RPBE predicts that an atomically thin sheet of Al2SeS (isotropic in-plane strain of +1.5%) has a VBM depth below vacuum of 5.9 eV.